Calculated properties

hydroxylated α-Al2O3(1-102) surface with 4.1 terminal and 4.1 bridging OH groups per nm², band of the O-H stretch of hydrogen-bonded OH bonded to three Al (the 3rd highest in wavenumber of 3 such; one mode per cell) at the reacting site after the step O-H* + SiMe3(NMe2) → O-SiMe3* + HNMe2, cell area 1.2 nm² by GGA-PBEsol (remark: the product may have lower forms) → mean length of the stretching bonds 1.059 Å
bare monoclinic HfO2(001), Si atom (in C4H13N2Si; bonded to H and 2 N, and to O of the surface) of reacted SiH(NMe2)3 (split into C4H13N2Si (on Hf and O) and C2H6N (on Hf)), coverage 0.95 per nm² by PBEsol ΔSCF on r²SCAN+rVV10 geometries (remark: not checked against measurements; the surface is metastable, as it has a lower form; other products may be lower) → core-level Si 2p3/2 binding-energy shift (relative to Si bonded to H and 3 N in gaseous SiH(NMe2)3) 0.56 eV
gas-phase ion-pair formation e⁻ + MgCl(OSiMe3) → MgCl⁻ + OSiMe3⁺ (rearranged) + e⁻ by CCSD(T)//ωB97X-D3(BJ) (remark: not checked against measurements) → thermochemical threshold energy at 0 K 9.53 eV
In on Hf's site near the interface of amorphous HfO2 on amorphous In3GaZn2O8, 2.1 Å into the amorphous HfO2 from interface 2, at a site bonded to 7 O by HSE (remark: one site in one model; involves a charge at which the stack's own anions bond to each other; this method missed its lab check; includes rebonding) → mass-weighted displacement ΔQ between the charge states (+1/-1) 12.9 amu^½ Å
tantalum metal (Im-3m, no. 229), vacancy-mediated iron diffusion, on the Ta sublattice, in a pair with one Ta vacancy by RPBE on r²SCAN geometries (remark: the same calculation in r2SCAN missed its lab check on differences between solutes) → activation energy of diffusion with equilibrium vacancies 3.97 eV, activation energy of diffusion at a fixed vacancy concentration 1.02 eV
gas-phase formation of Al(PH2)Cl2 and HCl from AlCl3 and PH3 by protonolysis by PW6B95-D3(BJ)//ωB97X-D3(BJ) (remark: the same calculation in ωB97M-V missed its lab check on activation energies; the saddle lies below the separated products) → activation enthalpy at 298 K (from separated reactants, singlet path) 82.4 kJ/mol
atomic I adsorbed on Si-terminated C54-TiSi2(111) precovered with 3.7 N(CH3)2 per nm², surface cell area 1.36 nm² by rev-vdW-DF2 (remark: this method missed its lab check on clean surfaces) → adsorption energy (negative if bound) -2.32 eV, change in adsorption energy from the clean surface (positive if weaker) 0.14 eV
gaseous SiHMe2Cl, name: chlorodimethylsilane by binary-encounter-Bethe (BEB) theory on G0W0 levels//ωB97X-D3(BJ) (remark: not checked against measurements) → electron energy at the peak of the ionization cross section 68 eV
Ta4N5 (I4/m, no. 87), carbon interstitial (C_i), P_CH4 = P_H2 = 1 bar, solid solution only, compounds not considered by PBEsol on rescaled r²SCAN geometries (remark: not checked against measurements) → log10 of the solubility in C atoms per host atom (100 °C) -54.2, log10 of the solubility in C atoms per host atom (400 °C) -28.1, log10 of the solubility in C atoms per host atom (800 °C) -15.8
nonpolar orthorhombic Pbcn polymorph of Hf0.75Zr0.25O2 at an Ti cation fraction of 3.12%, zero pressure, one Hf23Zr8TiO64 SQS by r²SCAN (remark: not checked against measurements) → shortest edge of the pseudocubic cell 4.915 Å, middle edge of the pseudocubic cell 5.214 Å, longest edge of the pseudocubic cell 5.729 Å
reaction SiH3Cl* → SiH3* + Cl* on Ni/Si-terminated NiSi(111) precovered with 6.9 Cl per nm², surface cell area 1.16 nm² by r²SCAN+rVV10//rev-vdW-DF2 (remark: the same calculation in rev-vdW-DF2 missed its lab check on clean surfaces' barriers; the surface itself rearranges; the layer rearranges into a higher form than its reference, and a lower one may exist; DFT didn't follow the whole path) → activation barrier from the adsorbed reactant 1.32 eV, energy of the transition state relative to the gas-phase reactant 0.98 eV
ruthenium metal (Fm-3m, no. 225), under [221] uniaxial tensile stress by RPBE (remark: past the first instability in r2SCAN) → true tensile stress (at 5% tensile strain) 20.8 GPa, true tensile stress (at 7.5% tensile strain) 28.1 GPa, true tensile stress (at 10% tensile strain) 33.8 GPa, true tensile stress (at 12.5% tensile strain) 37.5 GPa, true tensile stress (at 15% tensile strain) 38.2 GPa, true tensile stress (at 16.2% tensile strain) 37.5 GPa
bond-breaking step CH3CH2I* → CH3CHI* + H* on bromine-precovered molybdenum (110), 5.3 Br nm⁻², surface cell area 1.12 nm² by optB88-vdW//rev-vdW-DF2 (remark: not checked against measurements; an adsorbed state may be short-lived) → reaction energy (each species adsorbed separately) 2.12 eV
bare m-ZrO2(-111) surface, ordered monolayer of the phosphonic acid C11H25O4P (R-PO(OH)2 → RPO3H* + H*, R = 11-hydroxyundecyl, H* on a surface anion) by BEEF-vdW on rev-vdW-DF2 geometries (remark: not checked against measurements; a small difference, which magnifies errors; at one density or more, a proton has passed between the heads, so the equation gives their average form; at one density or more, protons moved, so the layer isn't quite the equation's product) → reaction energy per added molecule (on going from 2.25 to 4.51 per nm², negative if favourable) -1.7 eV
diamond (carbon), selenium on a lattice site (Se_C), charge +1, spin 1/2, about Cs symmetry, nucleus: C with 4 C at 1.52 to 1.56 Å, 2.46 Å from the atom with the most spin by DD-PBE0 on HSE06 geometries → isotropic ¹³C hyperfine coupling a 42.2 MHz, axial ¹³C hyperfine coupling b (A∥ = a + 2b) 0.76 MHz, net spin on the atom (in its Voronoi cell) 0.024 electrons
AlN(10-10) with NH2 and H coadsorbed one per site on all first-layer Al and N atoms respectively, band of the Al-N stretch of NH2 bonded to Al (mixed with the motion of the slab's own bonds; rock of NH2 bonded to Al; 5 modes per cell) at the reacting site after the step N-H* + HfCl4 → N-HfCl3* + HCl, cell area 0.9 nm² by rev-vdW-DF2 (remark: the product may have lower forms) → harmonic wavenumber (intensity-weighted mean) 722 cm-1